Relaxed structures from a DFT study of CH3O adsorbed on Rh(111) precovered with 9.9 F per nm²

They can include metastable forms and reference structures, such as a clean host or a free molecule. Learned potentials proposed many of the starting structures, and made any amorphous part.

A slab (CF10H3ORh64), relaxed in rev-vdW-DF2 with the first 32 atoms held:
79
Lattice="10.7803 0 0 -5.3901 9.336 0 0 0 22.5" pbc="T T F"
Rh 0 1.556 6
Rh 2.695 1.556 6
Rh 5.39 1.556 6
Rh 8.085 1.556 6
Rh -1.347 3.89 6
Rh 1.347 3.89 6
Rh 4.043 3.89 6
Rh 6.738 3.89 6
Rh -2.695 6.224 6
Rh 0 6.224 6
Rh 2.695 6.224 6
Rh 5.39 6.224 6
Rh -4.043 8.558 6
Rh -1.348 8.558 6
Rh 1.348 8.558 6
Rh 4.043 8.558 6
Rh 1.347 0.778 8.2
Rh 4.043 0.778 8.2
Rh 6.738 0.778 8.2
Rh 9.433 0.778 8.2
Rh 0 3.112 8.2
Rh 2.695 3.112 8.2
Rh 5.39 3.112 8.2
Rh 8.085 3.112 8.2
Rh -1.347 5.446 8.2
Rh 1.347 5.446 8.2
Rh 4.043 5.446 8.2
Rh 6.738 5.446 8.2
Rh -2.695 7.78 8.2
Rh 0 7.78 8.2
Rh 2.695 7.78 8.2
Rh 5.39 7.78 8.2
Rh 1.359 2.333 10.339
Rh 9.421 2.334 10.342
Rh -0.006 4.675 10.345
Rh 5.385 4.671 10.347
Rh 4.037 7.004 10.338
Rh 0.002 0.011 10.404
Rh 8.097 0.003 10.383
Rh 4.037 2.349 10.404
Rh 6.72 2.342 10.418
Rh 2.691 4.672 10.433
Rh 8.078 4.665 10.419
Rh -1.38 7.005 10.419
Rh 1.343 6.983 10.371
Rh 6.716 6.996 10.399
Rh -2.716 9.324 10.412
Rh -0.008 9.331 10.426
Rh 8.09 1.549 12.539
Rh -0.001 1.578 12.521
Rh 2.686 1.571 12.53
Rh -1.331 3.876 12.516
Rh 3.994 3.886 12.548
Rh -0.003 6.212 12.537
Rh 2.641 6.221 12.542
Rh 5.366 6.22 12.492
Rh 1.377 8.538 12.499
Rh 4.059 8.604 12.526
Rh 5.418 1.494 12.573
Rh 1.349 3.89 12.552
Rh 6.788 3.883 12.566
Rh -2.679 6.165 12.569
Rh -4.105 8.616 12.581
Rh -1.304 8.559 12.569
O -0.013 3.121 13.952
F 5.356 3.06 14.067
F 4.213 5.537 14.116
F 2.366 7.702 14.138
F -2.699 7.802 14.061
F 4.984 0.208 14.21
F 7.434 5.04 14.234
F 5.315 8.537 14.227
F 2.534 1.647 14.449
F 8.137 1.583 14.464
F -0.094 6.125 14.461
C -0.063 3.116 15.405
H -0.979 2.583 15.693
H -0.083 4.165 15.728
H 0.839 2.595 15.753

A slab (CF10H3ORh64), relaxed in rev-vdW-DF2 with the first 32 atoms held:
79
Lattice="10.7803 0 0 -5.3901 9.336 0 0 0 22.5" pbc="T T F"
Rh 0 1.556 6
Rh 2.695 1.556 6
Rh 5.39 1.556 6
Rh 8.085 1.556 6
Rh -1.347 3.89 6
Rh 1.347 3.89 6
Rh 4.043 3.89 6
Rh 6.738 3.89 6
Rh -2.695 6.224 6
Rh 0 6.224 6
Rh 2.695 6.224 6
Rh 5.39 6.224 6
Rh -4.043 8.558 6
Rh -1.348 8.558 6
Rh 1.348 8.558 6
Rh 4.043 8.558 6
Rh 1.347 0.778 8.2
Rh 4.043 0.778 8.2
Rh 6.738 0.778 8.2
Rh 9.433 0.778 8.2
Rh 0 3.112 8.2
Rh 2.695 3.112 8.2
Rh 5.39 3.112 8.2
Rh 8.085 3.112 8.2
Rh -1.347 5.446 8.2
Rh 1.347 5.446 8.2
Rh 4.043 5.446 8.2
Rh 6.738 5.446 8.2
Rh -2.695 7.78 8.2
Rh 0 7.78 8.2
Rh 2.695 7.78 8.2
Rh 5.39 7.78 8.2
Rh 0.003 4.671 10.349
Rh 8.071 4.668 10.35
Rh 5.408 0.013 10.418
Rh 8.074 0.008 10.392
Rh 10.77 0.001 10.368
Rh 1.337 2.329 10.374
Rh 4.036 2.336 10.432
Rh 6.742 2.322 10.405
Rh 9.424 2.341 10.402
Rh 2.711 4.673 10.4
Rh 5.391 4.664 10.369
Rh -1.349 7.013 10.353
Rh 1.347 7.004 10.417
Rh 4.039 7.012 10.367
Rh 6.733 7.006 10.431
Rh -2.688 9.331 10.352
Rh 2.665 1.525 12.513
Rh -0.025 1.584 12.52
Rh -1.357 3.912 12.499
Rh 1.344 3.885 12.518
Rh 6.745 3.922 12.519
Rh -2.72 6.236 12.526
Rh -0.022 6.218 12.505
Rh 2.668 6.227 12.54
Rh 5.423 6.249 12.539
Rh -4.037 8.532 12.541
Rh -1.37 8.538 12.524
Rh 4.079 8.543 12.518
Rh 5.311 1.583 12.634
Rh 8.149 1.612 12.62
Rh 4.026 3.869 12.558
Rh 1.33 8.481 12.622
O 6.734 0.78 13.884
F 1.535 0.607 14.115
F -1.391 5.492 14.076
F 4.201 5.516 14.091
F 9.48 1.975 14.227
F 1.661 7.167 14.232
F 4.381 2.519 14.253
F 1.295 3.901 14.428
F 6.87 3.903 14.438
F -1.28 8.534 14.449
F 4.103 8.534 14.434
C 6.758 0.779 15.343
H 7.682 0.265 15.64
H 5.86 0.24 15.673
H 6.749 1.831 15.658

A slab (CF10H3ORh64), relaxed in rev-vdW-DF2 with the first 32 atoms held:
79
Lattice="10.7803 0 0 -5.3901 9.336 0 0 0 22.5" pbc="T T F"
Rh 0 1.556 6
Rh 2.695 1.556 6
Rh 5.39 1.556 6
Rh 8.085 1.556 6
Rh -1.347 3.89 6
Rh 1.347 3.89 6
Rh 4.043 3.89 6
Rh 6.738 3.89 6
Rh -2.695 6.224 6
Rh 0 6.224 6
Rh 2.695 6.224 6
Rh 5.39 6.224 6
Rh -4.043 8.558 6
Rh -1.348 8.558 6
Rh 1.348 8.558 6
Rh 4.043 8.558 6
Rh 1.347 0.778 8.2
Rh 4.043 0.778 8.2
Rh 6.738 0.778 8.2
Rh 9.433 0.778 8.2
Rh 0 3.112 8.2
Rh 2.695 3.112 8.2
Rh 5.39 3.112 8.2
Rh 8.085 3.112 8.2
Rh -1.347 5.446 8.2
Rh 1.347 5.446 8.2
Rh 4.043 5.446 8.2
Rh 6.738 5.446 8.2
Rh -2.695 7.78 8.2
Rh 0 7.78 8.2
Rh 2.695 7.78 8.2
Rh 5.39 7.78 8.2
Rh 1.357 6.998 10.346
Rh -0.003 0.008 10.368
Rh 5.384 0.013 10.352
Rh 8.08 0.002 10.428
Rh -1.343 2.333 10.36
Rh 1.35 2.339 10.398
Rh 4.017 2.347 10.419
Rh 6.723 2.328 10.353
Rh -2.69 4.665 10.373
Rh -0.003 4.674 10.408
Rh 2.684 4.654 10.407
Rh 5.389 4.666 10.423
Rh -1.356 7.004 10.352
Rh 4.035 6.996 10.373
Rh 6.718 7.008 10.4
Rh -2.7 9.335 10.416
Rh -0.038 1.543 12.513
Rh 5.412 1.535 12.531
Rh 8.074 1.527 12.535
Rh -1.336 3.915 12.528
Rh 6.763 3.859 12.5
Rh -2.689 6.22 12.523
Rh 0.005 6.247 12.501
Rh 2.684 6.257 12.518
Rh -1.327 8.553 12.493
Rh 1.369 8.571 12.529
Rh 4.002 8.582 12.538
Rh 2.711 1.475 12.626
Rh 1.27 3.948 12.631
Rh 4.117 3.914 12.629
Rh 5.408 6.199 12.559
Rh -4.018 8.554 12.555
O 2.683 3.115 13.875
F 7.906 2.965 14.103
F 0.028 7.845 14.078
F 5.242 7.852 14.083
F 2.35 0.197 14.242
F -0.014 4.316 14.243
F 5.026 4.883 14.246
F -0.12 1.527 14.429
F -2.679 6.229 14.434
F 2.544 6.256 14.437
F 5.314 1.538 14.456
C 2.652 3.113 15.335
H 1.738 2.579 15.627
H 3.561 2.594 15.666
H 2.637 4.165 15.65

A slab (CF10H3ORh64), relaxed in rev-vdW-DF2 with the first 32 atoms held:
79
Lattice="10.7803 0 0 -5.3901 9.336 0 0 0 22.5" pbc="T T F"
Rh 0 1.556 6
Rh 2.695 1.556 6
Rh 5.39 1.556 6
Rh 8.085 1.556 6
Rh -1.347 3.89 6
Rh 1.347 3.89 6
Rh 4.043 3.89 6
Rh 6.738 3.89 6
Rh -2.695 6.224 6
Rh 0 6.224 6
Rh 2.695 6.224 6
Rh 5.39 6.224 6
Rh -4.043 8.558 6
Rh -1.348 8.558 6
Rh 1.348 8.558 6
Rh 4.043 8.558 6
Rh 1.347 0.778 8.2
Rh 4.043 0.778 8.2
Rh 6.738 0.778 8.2
Rh 9.433 0.778 8.2
Rh 0 3.112 8.2
Rh 2.695 3.112 8.2
Rh 5.39 3.112 8.2
Rh 8.085 3.112 8.2
Rh -1.347 5.446 8.2
Rh 1.347 5.446 8.2
Rh 4.043 5.446 8.2
Rh 6.738 5.446 8.2
Rh -2.695 7.78 8.2
Rh 0 7.78 8.2
Rh 2.695 7.78 8.2
Rh 5.39 7.78 8.2
Rh 6.752 2.335 10.344
Rh 5.396 0.008 10.4
Rh 1.324 2.341 10.414
Rh 4.03 2.339 10.351
Rh 9.432 2.331 10.372
Rh -0.003 4.674 10.367
Rh 2.689 4.672 10.42
Rh 5.386 4.678 10.351
Rh 8.077 4.673 10.425
Rh -1.345 6.998 10.362
Rh 1.346 7.005 10.396
Rh 4.022 7.011 10.406
Rh 6.725 6.997 10.354
Rh -2.69 9.334 10.38
Rh 2.688 9.326 10.407
Rh 5.387 9.332 10.427
Rh 2.715 1.544 12.531
Rh 5.395 1.58 12.496
Rh 8.068 1.58 12.52
Rh 4.059 3.881 12.492
Rh 6.761 3.9 12.529
Rh -2.707 6.201 12.541
Rh -0.033 6.224 12.517
Rh 5.401 6.206 12.523
Rh -4.011 8.528 12.506
Rh -1.327 8.591 12.525
Rh 0.018 1.499 12.632
Rh -1.404 3.926 12.551
Rh 1.392 3.901 12.631
Rh 2.71 6.179 12.568
Rh 1.286 8.613 12.584
Rh 4.084 8.563 12.564
O -0.054 3.132 13.907
F 5.423 3.161 14.077
F -2.952 7.577 14.125
F 2.683 7.782 14.058
F 10.431 0.21 14.244
F 2.355 4.845 14.239
F -0.064 8.907 14.208
F 7.998 1.684 14.441
F -0.169 6.111 14.43
F 5.296 6.171 14.433
F 2.698 1.578 14.455
C -0.003 3.092 15.364
H 0.914 2.559 15.644
H -0.905 2.557 15.691
H 0.01 4.137 15.703

A slab (CF10H3ORh64), relaxed in rev-vdW-DF2 with the first 32 atoms held:
79
Lattice="10.7803 0 0 -5.3901 9.336 0 0 0 22.5" pbc="T T F"
Rh 0 1.556 6
Rh 2.695 1.556 6
Rh 5.39 1.556 6
Rh 8.085 1.556 6
Rh -1.347 3.89 6
Rh 1.347 3.89 6
Rh 4.043 3.89 6
Rh 6.738 3.89 6
Rh -2.695 6.224 6
Rh 0 6.224 6
Rh 2.695 6.224 6
Rh 5.39 6.224 6
Rh -4.043 8.558 6
Rh -1.348 8.558 6
Rh 1.348 8.558 6
Rh 4.043 8.558 6
Rh 1.347 0.778 8.2
Rh 4.043 0.778 8.2
Rh 6.738 0.778 8.2
Rh 9.433 0.778 8.2
Rh 0 3.112 8.2
Rh 2.695 3.112 8.2
Rh 5.39 3.112 8.2
Rh 8.085 3.112 8.2
Rh -1.347 5.446 8.2
Rh 1.347 5.446 8.2
Rh 4.043 5.446 8.2
Rh 6.738 5.446 8.2
Rh -2.695 7.78 8.2
Rh 0 7.78 8.2
Rh 2.695 7.78 8.2
Rh 5.39 7.78 8.2
Rh -1.34 2.327 10.346
Rh 0.002 0.008 10.374
Rh 2.695 0.001 10.423
Rh 5.387 0.015 10.353
Rh 8.08 0.003 10.428
Rh 1.355 2.349 10.407
Rh 4.019 2.349 10.419
Rh 6.724 2.332 10.352
Rh -0.007 4.667 10.407
Rh 2.692 4.662 10.397
Rh 5.388 4.672 10.416
Rh 8.079 4.673 10.351
Rh -1.343 6.999 10.373
Rh 1.351 6.997 10.361
Rh 4.034 7 10.368
Rh 6.723 7.016 10.4
Rh -0.034 1.549 12.518
Rh 5.418 1.546 12.531
Rh 8.083 1.53 12.53
Rh -1.363 3.874 12.5
Rh 6.752 3.873 12.492
Rh -2.689 6.219 12.523
Rh -0.016 6.2 12.528
Rh 2.687 6.262 12.513
Rh -1.31 8.55 12.5
Rh 1.365 8.581 12.537
Rh 4 8.581 12.539
Rh 2.712 1.479 12.628
Rh 1.258 3.927 12.631
Rh 4.12 3.916 12.626
Rh 5.406 6.205 12.553
Rh -4.012 8.555 12.561
O 2.687 3.119 13.877
F 8.043 3.055 14.078
F 5.255 7.874 14.082
F 0.036 8.01 14.104
F 2.329 0.208 14.246
F 0.292 4.85 14.243
F 5.052 4.869 14.24
F -0.097 1.677 14.436
F -2.693 6.203 14.434
F 2.662 6.328 14.429
F 5.356 1.629 14.456
C 2.673 3.143 15.337
H 2.658 4.2 15.633
H 1.764 2.612 15.65
H 3.586 2.632 15.668
